Computed values

Crystal, Symmetry, Case, Theory, Remark, Result
amorphous In-Ga-Zn oxide (In:Ga:Zn = 4:2:3), -, "In atom (bonded to 5 O at 2.07 to 2.25 Å), defect-free, quenched sample 4", r²SCAN with semicore states, "such values missed their lab check, which had only other elements; a learned potential made the glass; the sign means little, as η is near 1", QCC C_Q for In-115 125 MHz
pair of neutral Br and Kr atoms in vacuum, -, "lowest electronic state found, classical scattering, repulsive part of the potential, vs. center-of-mass energy", scalar-relativistic r²SCAN, not checked against measurements, momentum transfer cross-section σ_mt at a collision energy of 100 eV 4.75 Å²; momentum transfer cross-section σ_mt at a collision energy of 300 eV 2.83 Å²; momentum transfer cross-section σ_mt at a collision energy of 1000 eV 1.48 Å²; momentum transfer cross-section σ_mt at a collision energy of 3000 eV 0.776 Å²
pair of neutral Ga and Bi atoms in vacuum, -, "lowest-lying state found, measured from the free-atom dissociation limit", scalar-relativistic LDA, "not checked against measurements; lacks spin-orbit coupling, which matters here", potential energy of interaction with the atoms 1.8 Å apart 3.464 eV; potential energy of interaction with the atoms 2 Å apart -0.170 eV; potential energy of interaction with the atoms 2.2 Å apart -1.527 eV; potential energy of interaction with the atoms 2.4 Å apart -2.204 eV
H/Si(111) at 1 ML coverage (one H atop each surface Si), -, "cell's unreacted Si-H bonds (4, held in place) around the step Si-H* + SiMe3(NMe2) → Si-SiMe3* + HNMe2, simulation cell of 1.2 nm²", PBEsol Born charges, "not checked against measurements; the product may have lower forms; rough, from few k-points", "sum of the infrared intensities of their stretching vibrations after the step, for light polarized along the surface normal 40 km/mol"
a-Hf2Si2O5N2, -, "reaction Hf-O + HF → Hf-F + H-O of one molecule with one Hf-O bond, in the cleavage product of an individual 2.02 Å Hf–O bond chosen for a low-lying transition state, target Hf bearing 6 O, departing O shared by 2 Hf, bridging angle 104°", r²SCAN+rVV10, a learned potential made the glass; other bonds change too; the molecule falls apart with no barrier; the attacked bond doesn't fully break, Hf···O separation of the attacked centre and the leaving atom 2.36 Å; interatomic distance from the attacked Hf center to the F of the reacting molecule 2.42 Å; separation between the incoming molecule's F and the transferred H 2.07 Å; distance of the transferred hydrogen atom from the leaving oxygen atom 0.98 Å
amorphous SiO2 with 4.1 Si-CH3 per nm², -, "C atom (in C11H20O2; bonded to O and 2 C, and to C of the surface) of reacted 2,2,6,6-tetramethyl-3,5-heptanedione (enol) (turned into C12H23O2 (with CH3 from the slab, on Si)), coverage 0.34 per nm²", r²SCAN+rVV10, "one small patch, and a learned potential made the glass; other products may be lower", carbon–oxygen bond length 1.45 Å; shortest C-C bond distance 1.51 Å; C-C bond length (max) 1.57 Å; bond length from adsorbate C to surface C 1.52 Å; height z (z = 0 at the top heavy atom of the adsorbate-free surface) 0.5 Å
monoclinic HfO2, P21/c, "Hg on Hf's site, in its lowest form at each charge", HSE, the supercell may bias an open shell's anisotropy; not checked against measurements, "dE_f/dε_∥ ((001) biaxial strain, tension positive, charge state -1, E_F = E_VBM) -191 meV/%; strain sensitivity of the charged-state formation energy at the VBM, q = -1, uniaxial tensile stress along [100], signed per unit tensile strain -97 meV/%"
LiIrGa2, Fm-3m, -, HSE, not checked against measurements, "S_F, summed over both spins 36.4 Å⁻²; ⟨v_F⟩ 11.0 ×10⁵ m/s; DOS at E_F 0.298 states/(eV atom)"
t-phase HfO2 (P42/nmc) with 3.12% Mn (cation-site basis) and 1.56% compensating O vacancies (O-site basis), -, "zero external stress, random alloy modelled by one Hf31MnO63 SQS", r²SCAN+rVV10, -, average Bader charge of Mn 1.51 e; average Bader charge of Hf 2.74 e; average Bader charge of O -1.37 e
"CH3CC/MoSi2(10-11) (hexagonal phase, Si termination)", -, -, rev-vdW-DF2, this method missed its lab check, formation energy w.r.t. CH4(g) + H2(g) 2.87 eV
the gas-phase reaction [GaF]2 → 2 GaF, -, -, ωB97M(2)//PBE0-D3(BJ), -, dissociation enthalpy at 298 K 85.8 kJ mol⁻¹
the gas-phase protolysis HfF4 + CH3OH → Hf(CH3O)F3 + HF, -, -, collision-limit rate theory on ωB97M-V//ωB97X-D3(BJ), "this method missed its lab check on rates; no saddle was found, and the real rate may be far lower", log₁₀ of an upper limit to the reaction efficiency per collision at 100 °C in the high-pressure limit -4.4; log₁₀ of an upper limit to the reaction efficiency per collision at 200 °C in the high-pressure limit -3.6; log₁₀ of an upper limit to the reaction efficiency per collision at 300 °C in the high-pressure limit -3.1; log₁₀ of an upper limit to the reaction efficiency per collision at 400 °C in the high-pressure limit -2.7
the reaction CNH* → NH* + C* on W(110), -, -, harmonic transition-state theory on r²SCAN+rVV10//rev-vdW-DF2, the same calculation in rev-vdW-DF2 missed its lab check on barriers, "log10 of the forward rate constant in s⁻¹ at 200 °C 2.8; log10 of the forward rate constant in s⁻¹ at 300 °C 4.6; log10 of the forward rate constant in s⁻¹ at 400 °C 5.9; lg(k_rev/s⁻¹) at 300 °C, site-normalised, unit coverages -7.5"
silicon nitride, -, "struck N lattice atom, β-Si3N4 structure, on a threefold axis, bonded to 3 Si, 182-atom cell at 0 K, kicked along [-0.81 1 -0.19 -0.42], 18° from pointing at a bonded neighbour, on a line that passes 0.6 Å from the Si atom 1.6 Å ahead, one trajectory after a recoil of 32.6 eV", r²SCAN molecular dynamics, -, recoil atom displacement after 2.66 fs 0.54 Å; recoil atom displacement after 3.75 fs 0.71 Å; recoil atom displacement after 5.68 fs 0.88 Å; recoil atom displacement after 8.24 fs 0.99 Å; recoil atom displacement after 11.95 fs 1.20 Å; recoil atom displacement after 17.44 fs 1.53 Å
reaction Ti(N(CH3)2)4(g) + 13 AlH(CH3)2(g) → Al3Ti(s) + 4 Al(N(CH3)2)(CH3)2(g) + 6 Al(CH3)3(g) + 13/2 H2(g), -, -, r²SCAN+rVV10//rev-vdW-DF2, "this method missed its lab check, putting depositions too far uphill", "ΔE_elec of reaction -7.96 eV; thermodynamic driving force as ΔG of reaction at 200 °C, each gas at 1 bar -7.64 eV; thermodynamic driving force as ΔG of reaction at 300 °C, each gas at 1 bar -7.65 eV; thermodynamic driving force as ΔG of reaction at 400 °C, each gas at 1 bar -7.66 eV"
Cl segregant at the Σ11 (113)[1-10] STGB in fcc Cu, -, 1 solute atom per 0.85 nm², GGA-PBEsol, only its sign in r2SCAN was checked against measurements, "Rice-Wang change in cleavage work per impurity atom (negative when embrittling), impurity at its minimum-energy site on either cleaved surface -3.40 eV"
interstitial Cl in non-crystalline In2O3, -, "Fermi level at the conduction band edge, relative to ½Cl2", HISS, a learned potential made the glass; not checked against measurements, "std. dev. of formation energy over sites, q = -1 0.48 eV"
Al2Ti, Cmmm, "interstitial Ti, in an open site, not as a dumbbell, lowest such form found, with the a axis shorter than b", r²SCAN, -, point-defect relaxation volume from a 96-site supercell calculation 27.7 Å3
gaseous BMe2Cl, -, name: chlorodimethylborane, ωB97M-V//ωB97X-D3(BJ), not checked against measurements; the ion is at best metastable, adiabatic electron affinity E_ea -0.48 eV; vertical detachment energy of the anion 0.32 eV
"freestanding corundum-type Al2O3 (α phase, R-3c) nanosheet with (10-10) faces and a thickness of 8 cation layers", -, "indexed on a 4.8 × 4.8 × 13.0 Å cell, 2×1 cell, bare, doped with 2 Mg for Al and 1 O vacancy per 123 Å² cell, dopants in the outermost cation layer", r²SCAN+rVV10, not checked against measurements, solution energy (taking up rock-salt MgO and giving off corundum) 0.012 eV per Mg; change in vacuum-level offset upon doping (face nearer the dopants minus far face) -0.79 eV
one Sc atom on free-standing pristine monolayer 1T-PtSe2, -, -, r²SCAN+rVV10, this method missed its lab check; may not be converged, "relative energy of the permeation transition state (reference: isolated atom) -4.15 eV; transition-state energy for passing through the sheet, relative to bulk Sc 0.04 eV"
zirconium silicate, I41/amd, "vacant zirconium site (Vac_Zr), charge +1, spin 1/2, about C1 symmetry, nucleus: Zr with 8 O at 2.09 to 2.30 Å, 4.21 Å from the atom with the most spin", DD-PBE0 on HSE06 geometries, the state is in doubt; the isotropic part lacks core polarization, axial hyperfine parameter b of ⁹¹Zr (defined by A∥ = a + 2b) -0.14 MHz
wurtzite GaN with Ca on 12.5% of the cation sites and Zr on 12.5% of the cation sites, -, "stress-free, one quasi-random Ga36Ca6Zr6N48 cell", DFT-LDA, not checked against measurements, "open-circuit LA velocity along c, v_L^D 6.82 km/s"
aqueous cleavage of the Si-N bond of Si(NH2)2-NH in the ring Si(NH2)2NH(SiH2NH) (a cluster model of silicon nitride) by HF with H3O⁺, -, "associative mechanism, not the lowest pathway located, 3 additional explicit waters, preformed etchant complex at 1 mol/L", r²SCAN-D4/SMD//B3LYP-D4, this method missed its lab check; ωB97M-V's Si-N barriers are far below those from measured etch rates, Gibbs energy of activation at 25 °C taken as the largest increase from the reactants or any preceding minimum 19.0 kJ mol⁻¹